Calculated properties

formula & space group & method & largest principal effective mass of holes [mₑ] & density of states effective mass of holes m$_{dh}$ [mₑ] & VB1–VB2 splitting at the VBM [eV] & minimum splitting between the top two valence bands near the VBM [eV] & absolute VBM offset between spin channels [eV] \\
\hline
rhombohedral GeScSe$_{3}$ & R$\bar{3}$, No. 148 & r2SCAN & 3.01 & 7.40 & 0.74 & 0.00 & 0.00 \\